Calculations on B3PAsSb (P3m1) with PBEsol yield a bulk modulus B of 132 GPa. Calculations on ordered Mg0.75Hg0.25Se (Pm-3m) with PBEsol yield a bulk modulus B of 68 GPa. With PET-OMat-S (machine-learned potential), we obtain for VMoPtNi (Pmmm) a bulk modulus B of 223 GPa. With PET-OMAD-S (machine-learned potential), we obtain for HfMoCN (P31m) a bulk modulus B of 262 GPa. Calculations on LaPtIn3 (I4mm) with BEEF-vdW yield a bulk modulus B of 62 GPa. Calculations on RbCuTe (P6_3/mmc) with BEEF-vdW yield a bulk modulus B of 26 GPa. With HISS, we obtain for Cu4SnBi (F-43m) a bulk modulus B of 90 GPa. With PBEsol, we obtain for Mg5ZnS2Se2Te2 (P1) a bulk modulus B of 48 GPa. With PBEsol, we obtain for Mg2CdZnTe4 (I-42m) a bulk modulus B of 40 GPa. With SevenNet-l3i5 (machine-learned potential), we obtain for Sc2MgSe4 (R3m) a bulk modulus B of 51 GPa. With r2SCAN, we obtain for MgAg5 (F-43m) a bulk modulus B of 86 GPa. Calculations on BaPdPbSi2 (I4mm) with HSE06 yield a bulk modulus B of 69 GPa. With MACE-MPA-0 (machine-learned potential), we obtain for Zr2NbIn (P4/mmm) a bulk modulus B of 101 GPa. Calculations on AuScO2 (R-3m) with MACE-MPA-0 (machine-learned potential) yield a bulk modulus B of 126 GPa. With PET-OMat-S (machine-learned potential), we obtain for ZnAl4As4Se (R3m) a bulk modulus B of 64 GPa. With PET-OMAD-S (machine-learned potential), we obtain for YSc4InN6 (P3m1) a bulk modulus B of 191 GPa. With PBEsol, we obtain for Ba3TiSn2O9 (P-3m1) a bulk modulus B of 161 GPa. With PBEsol, we obtain for ordered Sr0.75Ba0.25S (Pm-3m) a bulk modulus B of 51 GPa. With MACE-MPA-0 (machine-learned potential), we obtain for Ru3Cu2Al5 (P4/mmm) a bulk modulus B of 157 GPa. With HSE06, we obtain for HfAuCuAl (F-43m) a bulk modulus B of 146 GPa. With HSE06, we obtain for CoPdSn4 (P4/mmm) a bulk modulus B of 96 GPa. With PBEsol, we obtain for NbRh2Al3 (P4/mmm) a bulk modulus B of 186 GPa. With PBEsol, we obtain for ordered Ga0.5Al0.5N (P3m1) a bulk modulus B of 196 GPa. With MACE-MPA-0 (machine-learned potential), we obtain for Ni2AgIn3 (Cmmm) a bulk modulus B of 80 GPa.